| compound | symmetry | functional | remark | result |
|---|---|---|---|---|
| Rb2Na2Cd2Te3Se | Pm | SevenNet-0 (machine-learned potential) | - | arithmetic mean of the Voigt and Reuss shear moduli 4.42 GPa; isotropic Young's modulus in the Voigt–Reuss–Hill (VRH) scheme 11.62 GPa; Γ-point frequency of the computational cell's topmost phonon branch 165.7 cm⁻¹; VRH Poisson's ratio 0.315; longitudinal sound speed in the polycrystalline material 1.988 km s⁻¹; aggregate shear-wave velocity VS 1.033 km s⁻¹ |
| Co5Cu2 | C2/m | PET-OMat-S (machine-learned potential) | - | arithmetic mean of the Voigt and Reuss shear moduli 79.12 GPa; isotropic Young's modulus in the Voigt–Reuss–Hill (VRH) scheme 206.6 GPa; VRH Poisson's ratio 0.305; longitudinal sound speed in the polycrystalline material 5.606 km s⁻¹; aggregate shear-wave velocity VS 2.966 km s⁻¹; elastic-constant Debye temperature TD 442.2 K |
| Fe2Co3Ni4 | C2/m | SevenNet-l3i5 (machine-learned potential) | doubtful: it relaxed to a cell whose proportions differ from the given one's by over 8% | arithmetic mean of the Voigt and Reuss shear moduli 76.77 GPa; isotropic Young's modulus in the Voigt–Reuss–Hill (VRH) scheme 199.6 GPa; VRH Poisson's ratio 0.300; longitudinal sound speed in the polycrystalline material 5.479 km s⁻¹; aggregate shear-wave velocity VS 2.931 km s⁻¹; elastic-constant Debye temperature TD 440.9 K |
| Cs2CuAuBr6 | I4/mmm | PET-OMAD-S+D3(BJ) (machine-learned potential) | - | arithmetic mean of the Voigt and Reuss shear moduli 12.71 GPa; isotropic Young's modulus in the Voigt–Reuss–Hill (VRH) scheme 31.88 GPa; C11 42.92 GPa; C12 20.66 GPa; C13 6.69 GPa; C33 42.32 GPa |
| nadorite (PbSbO2Cl) | - | MACE-MPA-0 (machine-learned potential) | - | arithmetic mean of the Voigt and Reuss shear moduli 21.08 GPa; isotropic Young's modulus in the Voigt–Reuss–Hill (VRH) scheme 55.68 GPa; VRH Poisson's ratio 0.320; longitudinal sound speed in the polycrystalline material 3.478 km s⁻¹; aggregate shear-wave velocity VS 1.788 km s⁻¹; elastic-constant Debye temperature TD 219.8 K |
| TaWS2Te2 | P-6m2 | HSE06+D3(BJ) | - | arithmetic mean of the Voigt and Reuss shear moduli 36.79 GPa; isotropic Young's modulus in the Voigt–Reuss–Hill (VRH) scheme 92.39 GPa; C11 149.3 GPa; C12 72.83 GPa; C13 16.85 GPa; C33 92.93 GPa |
| VPd12 | Im-3 | PET-OMAD-S (machine-learned potential) | - | arithmetic mean of the Voigt and Reuss shear moduli 52.55 GPa; isotropic Young's modulus in the Voigt–Reuss–Hill (VRH) scheme 143.4 GPa; C11 265.2 GPa; C12 130.7 GPa; C44 44.54 GPa; VRH Poisson's ratio 0.364 |
| HfZrNb4Al8 | P4/mmm | SevenNet-0 (machine-learned potential) | - | arithmetic mean of the Voigt and Reuss shear moduli 24.47 GPa; isotropic Young's modulus in the Voigt–Reuss–Hill (VRH) scheme 68.87 GPa; Γ-point frequency of the computational cell's topmost phonon branch 405.0 cm⁻¹; formation energy referenced to the I4/mmm phases of ZrNb2Al4 and HfNb2Al4 0.214 meV per atom; VRH Poisson's ratio 0.407; longitudinal sound speed in the polycrystalline material 5.239 km s⁻¹ |